Computed values

DFT-LDA run on polar orthorhombic (Pca21) Hf0.5Zr0.5O2 with Al on 6.25% of the cation sites and P on 6.25% of the cation sites, stress-free, one quasi-random Hf14Zr14Al2P2O64 cell, single domain, axis 1 the long one and 3 along the polarization as counted from fluorite (remark: not checked against measurements; uncertain, as one strain is very soft) finished: d31 = -1.2 pm/V, d32 = -2.1 pm/V, d15 = -0.4 pm/V, d24 = 10.7 pm/V